Within r2SCAN, the thallium nickel sulfide TlNi2S2 [No. 139] is found to have an imaginary part of the interband dielectric function at 0.5 eV of 22, an imaginary part of the interband dielectric function at 0.75 eV of 14, an imaginary part of the interband dielectric function at 1 eV of 16, an imaginary part of the interband dielectric function at 1.25 eV of 9.9, an imaginary part of the interband dielectric function at 1.5 eV of 8.5 and an imaginary part of the interband dielectric function at 2 eV of 8.2.

MgMnGa2 [P4/mmm] was studied in r2SCAN, where its imaginary part of the interband dielectric function at 3 eV equals 20 and its imaginary part of the interband dielectric function at 5 eV equals 6.5.

intermetallic SrAu6Zn6 [No. 71] was studied in r2SCAN, where its imaginary part of the interband dielectric function at 3 eV equals 6.7 and its imaginary part of the interband dielectric function at 5 eV equals 4.7.

Within r2SCAN, the hafnium osmium phosphide HfOsP [No. 189] is found to have an imaginary part of the interband dielectric function at 0.5 eV of 27, an imaginary part of the interband dielectric function at 0.75 eV of 30, an imaginary part of the interband dielectric function at 1 eV of 29, an imaginary part of the interband dielectric function at 1.25 eV of 24, an imaginary part of the interband dielectric function at 1.5 eV of 19 and an imaginary part of the interband dielectric function at 2 eV of 16.

Within r2SCAN, the strontium silver silicide SrAgSi [No. 187] is found to have an imaginary part of the interband dielectric function at 3 eV of 2.9 and an imaginary part of the interband dielectric function at 5 eV of 5.4.

Bi5Se8 [F-43m] was studied in r2SCAN+rVV10, where its imaginary part of the interband dielectric function at 0.5 eV equals 14, its imaginary part of the interband dielectric function at 0.75 eV equals 2.5, its imaginary part of the interband dielectric function at 1 eV equals 7.2, its imaginary part of the interband dielectric function at 1.25 eV equals 3.4, its imaginary part of the interband dielectric function at 1.5 eV equals 1.0 and its imaginary part of the interband dielectric function at 2 eV equals 3.4.

LaRhCu [P-6m2] was studied in r2SCAN, where its imaginary part of the interband dielectric function at 0.5 eV equals 16, its imaginary part of the interband dielectric function at 0.75 eV equals 20, its imaginary part of the interband dielectric function at 1 eV equals 35, its imaginary part of the interband dielectric function at 1.25 eV equals 23, its imaginary part of the interband dielectric function at 1.5 eV equals 25 and its imaginary part of the interband dielectric function at 2 eV equals 26.

intermetallic MgTi2Co3 [No. 123] was studied in r2SCAN, where its imaginary part of the interband dielectric function at 0.5 eV equals 35, its imaginary part of the interband dielectric function at 0.75 eV equals 18, its imaginary part of the interband dielectric function at 1 eV equals 14, its imaginary part of the interband dielectric function at 1.25 eV equals 13, its imaginary part of the interband dielectric function at 1.5 eV equals 14 and its imaginary part of the interband dielectric function at 2 eV equals 23.

intermetallic Au4Sn3Bi [No. 65] was studied in r2SCAN, where its imaginary part of the interband dielectric function at 0.5 eV equals 96, its imaginary part of the interband dielectric function at 0.75 eV equals 44, its imaginary part of the interband dielectric function at 1 eV equals 28, its imaginary part of the interband dielectric function at 1.25 eV equals 24, its imaginary part of the interband dielectric function at 1.5 eV equals 23 and its imaginary part of the interband dielectric function at 2 eV equals 20.

intermetallic LaPdAl6 [No. 123] was studied in r2SCAN, where its imaginary part of the interband dielectric function at 3 eV equals 20 and its imaginary part of the interband dielectric function at 5 eV equals 6.0.

Within r2SCAN+rVV10, the yttrium magnesium selenide Y6MgSe8 [No. 225] is found to have an imaginary part of the interband dielectric function at 3 eV of 0.34 and an imaginary part of the interband dielectric function at 5 eV of 7.9.

Within r2SCAN, the lanthanum magnesium gold germanide LaMgAuGe2 [No. 119] is found to have an imaginary part of the interband dielectric function at 0.5 eV of 38, an imaginary part of the interband dielectric function at 0.75 eV of 23, an imaginary part of the interband dielectric function at 1 eV of 22, an imaginary part of the interband dielectric function at 1.25 eV of 15, an imaginary part of the interband dielectric function at 1.5 eV of 18 and an imaginary part of the interband dielectric function at 2 eV of 18.